Task: estimate the r2SCAN meta-GGA result for an O atom (bonded to 1 In, 1 Ga and 1 Zn; 3.36 Å from the defect) at interstitial H (charge -1; as a hydroxyl; nearest metals Zn at 2.1 Å, Ga at 2.3 Å, Ga at 2.5 Å, In at 2.9 Å and In at 3.2 Å) in amorphous InGaZnO4 (cooled at 270 K/ps) (remark: not checked against measurements; a learned potential made the glass; metals trap two of the electrons, and in HSE06 such forms are almost never as stable as charge +1; includes a lasting rearrangement of the glass; without the cell's charged background, about 0.2 eV higher per unit of positive charge; with the core hole its sign may differ).
Answer: initial-state ΔBE(O 1s) vs. the O mean in the defect-free film -0.65 eV and initial-state O 1s core-level binding energy shift relative to the same atom in the defect-free structure -0.47 eV

Task: estimate the r2SCAN+rVV10 result for (In, La)-codoped w-AlN with In on 4.17% and La on 4.17% of cation sites (zero pressure, one Al₄₄In₂La₂N₄₈ SQS).
Answer: N effective coordination number 3.8 and average bond length of N 1.906 Å

Task: estimate the CCSD(T)//ωB97X-D3(BJ) result for gaseous CH2Cl (name: chloromethyl radical).
Answer: first adiabatic ionization energy 8.70 eV and adiabatic electron affinity 0.66 eV

Task: estimate the r2SCAN+rVV10 result for the etch step (*N)2SnF2 + HCl(g) → (*N)SnClF2 + *NH (HCl breaking the Sn-N back bond; once the site has reacted with 1 HF; Sn in place of the reacting Si atom; the site also has a dative bond to *NH2) on β-Si₃N₄(0001) with NH₂ and NH coverages of 6.0 and 6.0 nm⁻² (A_cell = 1.50 nm²) (remark: a lower adsorbed state, with the proton already passed, may exist; a proton is already shared or passed in the adsorbed state).
Answer: ZPE correction to Ea (adsorbed state → TS) -0.10 eV and ΔZPE_ads (before reaction) 0.13 eV

Q: What does harmonic transition-state theory on optB88-vdW//rev-vdW-DF2 give for the elementary step CCC* → C2* + C* on Al₃Sc(111) with mixed Al/Sc termination (remark: the same calculation in rev-vdW-DF2 missed its lab check on barriers)?
A: The log10 of the rate constant of the forward reaction in s⁻¹ at 200 °C is 2.2, the log10 of the rate constant of the forward reaction in s⁻¹ at 300 °C is 4.1 and the log10 of the rate constant of the forward reaction in s⁻¹ at 400 °C is 5.5.

Q: What does r2SCAN ΔSCF on r2SCAN+rVV10 geometries give for a surface Hf atom (bonded to 6 O, and to O of the adsorbate; 1.6 Å below the adsorbate-free surface's top heavy atom) beside the adsorbed product of the step O-H* + O-Hf(OH)3* → (O)2Hf(OH)2* + H2O (earlier: HfCl4 binds at O-H and loses Cl as HCl, then H2O replaces the grafted group's Cl with OH, releasing HCl (three times)) on surface-hydroxylated m-HfO₂(-111) (2.3 OH_t and 2.3 OH_br per nm²) (adsorbed at a surface density of 0.76 × 10¹⁴ per cm²) (remark: its lab check passed, but had no case like this; the product may have lower forms; less sure for a transition metal in a compound)?
A: The Hf 4f7/2 chemical shift referenced to the substrate's own Hf 4f7/2 line is 0.30 eV, the ΔBE_initial(Hf 4f7/2) vs. substrate peak is 0.22 eV and the final-state (screening) contribution to the Hf 4f7/2 binding energy shift from the substrate line is 0.08 eV.

Q: What does PBE0-D3(BJ)//ωB97X-D3(BJ) give for the unimolecular gas-phase decomposition of CoF(OH) to CoF + OH (remark: not checked against measurements; a ground state's spin is unsure)?
A: The bond dissociation energy at 0 K is 4.19 eV.

Task: estimate the HSE06 on r2SCAN+rVV10 geometries result for Sc-doped polar orthorhombic Hf₀.₅Zr₀.₅O₂ (Pca2₁) with Sc on 6.25% of cation sites and charge-compensating vacancies on 1.56% of O sites (epitaxial constraint: polar phase (001), biaxial strain +1%, orientation of lowest energy for this phase, 1 SQS, Hf₁₅Zr₁₅Sc₂O₆₃) (remark: not checked against measurements).
Answer: energy relative to the polar o-phase (Pca2_1) film -4.6 meV per formula unit

Task: estimate the r2SCAN+rVV10//rev-vdW-DF2 result for MoOI₄* → MoOI₃* + I* on the Si-terminated Mo₃Si(110) surface (remark: the same calculation in rev-vdW-DF2 missed its lab check).
Answer: activation energy from the adsorbed reactant 0.23 eV and transition-state energy relative to the gas-phase reactant -4.39 eV

Q: What does r2SCAN meta-GGA give for the fluorine–hydrogen complex (F_O–Hᵢ) in HfSiO₄ (#141) (charge 0, C1 symmetry, local vibrational mode: the 4th highest of 4, a bend or wag of H across its bond to Si, in a phonon gap)?
A: The proportion of the vibrational mode's kinetic energy localised on the hydrogen of the defect is 0.62, the mode kinetic energy fraction on the larger contributor of 2 nearby O atoms is 0.10, the kinetic energy distribution (KED) fraction for one silicon atom 1.45 Å from the defect's hydrogen is 0.08, the mode kinetic energy fraction on the smaller contributor of 2 nearby O atoms is 0.07, the normalized kinetic energy distribution (KED) weight in the mode for a neighboring O atom 2.52 Å away from the defect's F is 0.04 and the angle of the mode eigenvector to the crystallographic c axis at the defect's hydrogen atom is 42 deg.

Q: What does rev-vdW-DF2//PBE0-D3(BJ) give for the gas-phase reaction MoOI4 → MoI4 + O (remark: not checked against measurements)?
A: The ΔH_rxn at 298 K is 536.8 kJ mol⁻¹.

Q: What does TASK on r2SCAN geometries give for N-doped Ge (Fd-3m, 3.4×10²⁰ cm⁻³, 0.781 at.% substitutional N) (periodic neutral impurities, r2SCAN lattice of the undoped host, spin-orbit coupling neglected, conduction band minimum taken at the L point) (remark: not checked against measurements; the band edge that is followed isn't the host's outermost in this method)?
A: The calculated band gap Eg of the undoped host is 0.786 eV.

Task: estimate the rev-vdW-DF2 result for W(CH₃)₄ surface species on an WSi₂(112) slab (tetragonal, Si-terminated) (remark: some starts fell apart, so it may be short-lived).
Answer: net charge of the adsorbed species by Bader analysis -0.87 e, change in work function due to adsorption of one adsorbate per 1.24 nm² -0.64 eV and largest harmonic frequency of the adsorbed species 3019 cm-1

Q: What does LC-ωPBE-D3(BJ)/SMD//B3LYP-D4 give for the cleavage of the Si–N bond of the silicon nitride cluster model Si(NHSiH₃)₂(OH)-NHSiH₃ by NH₃ in aqueous solution (3 added explicit waters, c(etchant) = 1 mol/L, associative path instead of the lowest path located) (remark: this method missed its lab check; ωB97M-V's Si-N barriers are far below those from measured etch rates)?
A: The activation free energy at 25 °C (largest rise from the reactants or any earlier minimum) is 100.8 kJ mol⁻¹.

Q: What does r2SCAN meta-GGA give for Ge (#227) ((111)[11-2] shear with a fixed superimposed hydrostatic pressure of 4 GPa, other stresses relaxed to their hydrostatic values, stress and strain in excess of the hydrostatic preload)?
A: The Cauchy shear stress τ under 21% shear deformation is 5.88 GPa, the Cauchy shear stress τ under 24.5% shear deformation is 6.01 GPa, the Cauchy shear stress τ under 28% shear deformation is 5.92 GPa, the Cauchy shear stress τ under 31.5% shear deformation is 5.89 GPa and the Cauchy shear stress τ under 35% shear deformation is 5.71 GPa.

Task: estimate the HISS result for In-Ti-O in the amorphous phase, cation composition In:Ti = 5:1 (remark: a learned potential made the glass; not checked against measurements; larger cells give narrower gaps).
Answer: calculated gap with band-tail states included 3.57 eV